crystal & space group & method & incompressibility [GPa] \\
\hline
EuCd2Sb2 & P-3m1 & r²SCAN+rVV10 & 46 \\
La6N5F & C2/m & r2SCAN meta-GGA & 117 \\
PdSi & P4/nmm & r2SCAN meta-GGA & 165 \\
MgPd4Cu & C2/m & r2SCAN meta-GGA & 150 \\